Calculations on ZrTa2WC4 (Cmmm, no. 65) (ε_biax = +3% in the (010) plane) with DFT-PBE yield a unit-cell parameter a of 6.551 Å, a unit-cell edge length b of 8.910 Å, a cell length c of 3.277 Å, a crystal density of 11.90 g/cm^3, an avg. NN distance r_NN of 2.217 Å and a minimum first-shell distance around C of 2.183 Å.